Computed values

| Compound | Symmetry | Case | Theory | Remark | Result |
|---|---|---|---|---|---|
| Nb2PS10 | P21212 | As on S's site, site 4c at 0.17 0.11 0.6 | r2SCAN+rVV10 with HSE06 band edges | - | number of unpaired spins in charge state +1 0.00; number of unpaired spins in charge state 0 1; number of unpaired spins in charge state -1 0.00 |
| BeAg2SiS4 | No. 82 | S vacancy defect | r2SCAN with HSE06 band edges | further charges may be stable | number of unpaired spins in charge state +2 0.00; number of unpaired spins in charge state 0 0.00; number of unpaired spins in charge state -1 1; number of unpaired spins in charge state -2 0.00 |
| ordered Cd0.25Zn0.75O | No. 31 | Ni dopant on a Zn site, on the 2a site, fractional coordinates 0, 0.82, 0.5 | r2SCAN with HSE06 band edges | further charges may be stable | number of unpaired spins in charge state +1 3; number of unpaired spins in charge state 0 2 |
| ordered Mg0.5Zn0.5Te | No. 122 | Te-on-Zn antisite defect | r2SCAN+rVV10 with HSE06 band edges | - | number of unpaired spins in charge state +2 0.00; number of unpaired spins in charge state +1 1; number of unpaired spins in charge state 0 0.00; number of unpaired spins in charge state -1 1; number of unpaired spins in charge state -2 0.00 |
| Hf7Ca2O16 | No. 148 | N dopant on an O site, Wyckoff site 6c, atomic coordinates 0, 0, 0.43 | r2SCAN with HSE06 band edges | - | number of unpaired spins in charge state +3 0.00; number of unpaired spins in charge state +2 1; number of unpaired spins in charge state +1 0.00; number of unpaired spins in charge state -1 0.00 |
| Mg3Te2Se | Cc | Al on Mg's site, site 4a at 0.01 0.24 0.52 | r2SCAN+rVV10 with HSE06 band edges | - | number of unpaired spins in charge state +1 0.00; number of unpaired spins in charge state 0 1; number of unpaired spins in charge state -1 0.00 |
| NaNO | P21/c | Cl on O's site, site 4e at 0.03 0.15 0.86 | r2SCAN with HSE06 band edges | - | number of unpaired spins in charge state +1 0.00; number of unpaired spins in charge state 0 1; number of unpaired spins in charge state -1 0.00 |
| ordered MgSn0.5Si0.5As2 | No. 82 | Mg vacancy defect, Wyckoff site 2c, atomic coordinates 0, 0.5, 0.25 | r2SCAN+rVV10 with HSE06 band edges | further charges may be stable | number of unpaired spins in charge state +2 0.00; number of unpaired spins in charge state -1 1; number of unpaired spins in charge state -2 0.00 |
| V2MgAg2BaO8 | No. 147 | Ba vacancy defect | r2SCAN with HSE06 band edges | further charges may be stable | number of unpaired spins in charge state -1 1; number of unpaired spins in charge state -2 0.00 |
| AlCdSbTe | No. 160 | Si dopant on an Al site | r2SCAN+rVV10 with HSE06 band edges | - | number of unpaired spins in charge state +1 0.00; number of unpaired spins in charge state 0 1; number of unpaired spins in charge state -1 0.00 |
| LiGeSe2 | No. 2 | P dopant on a Se site, 2i site at (0.29, 0.78, 0.4) | r2SCAN with HSE06 band edges | further charges may be stable | number of unpaired spins in charge state 0 1; number of unpaired spins in charge state -1 0.00 |
| anticotunnite lithium oxide | - | Na dopant on a Li site, Wyckoff site 4c, atomic coordinates 0.01, 0.25, 0.16 | r2SCAN with HSE06 band edges | - | number of unpaired spins in charge state +1 1; number of unpaired spins in charge state 0 0.00 |
| tetragonal zirconia | - | Cl dopant on an O site | r2SCAN with HSE06 band edges | further charges may be stable | number of unpaired spins in charge state +1 0.00; number of unpaired spins in charge state 0 1 |
| delafossite RhCuO2 | No. 166 | H interstitial | r2SCAN with HSE06 band edges | - | number of unpaired spins in charge state +1 0.00; number of unpaired spins in charge state 0 1 |
| AlInO3 | No. 194 | Sn dopant on an In site | r2SCAN with HSE06 band edges | further charges may be stable | number of unpaired spins in charge state +1 0.00; number of unpaired spins in charge state 0 1 |
| Rb2SeI2Cl4 | I4/m | I vacancy | r2SCAN+rVV10 with HSE06 band edges | - | number of unpaired spins in charge state +1 0.00; number of unpaired spins in charge state 0 1; number of unpaired spins in charge state -1 0.00 |
| rhombohedral lanthanum aluminate | No. 167 | Si dopant on an Al site | r2SCAN with HSE06 band edges | further charges may be stable | number of unpaired spins in charge state +1 0.00; number of unpaired spins in charge state 0 1 |
| CsK2Ho(PO4)2 | P-3m1 | K vacancy | r2SCAN with HSE06 band edges | further charges may be stable | number of unpaired spins in charge state 0 1; number of unpaired spins in charge state -1 0.00 |
| Pb3ZrTi2O9 | Cm | Zr vacancy | r2SCAN with HSE06 band edges | further charges may be stable | number of unpaired spins in charge state +1 1; number of unpaired spins in charge state 0 2; number of unpaired spins in charge state -4 0.00 |
| ordered RbZnAs0.5P0.5 | No. 187 | P vacancy defect | r2SCAN+rVV10 with HSE06 band edges | further charges may be stable | number of unpaired spins in charge state +1 0.00; number of unpaired spins in charge state 0 1 |
| orthorhombic cadmium diphosphide | - | Si dopant on a P site, on the 4a site, fractional coordinates 0.12, 0.44, 0.35 | r2SCAN with HSE06 band edges | - | number of unpaired spins in charge state +1 0.00; number of unpaired spins in charge state 0 1; number of unpaired spins in charge state -1 0.00 |
| Be2Na4K2O5 | No. 136 | O vacancy defect, on the 2a site, fractional coordinates 0, 0, 0 | r2SCAN with HSE06 band edges | further charges may be stable | number of unpaired spins in charge state +2 0.00; number of unpaired spins in charge state +1 1; number of unpaired spins in charge state 0 0.00 |
| SnBiSbO6 | No. 163 | N dopant on an O site | r2SCAN with HSE06 band edges | - | number of unpaired spins in charge state +3 0.00; number of unpaired spins in charge state 0 1; number of unpaired spins in charge state -1 0.00 |
| indium arsenide | - | Fe interstitial | r2SCAN+rVV10 with HSE06 band edges | further charges may be stable | number of unpaired spins in charge state +2 4; number of unpaired spins in charge state +1 3 |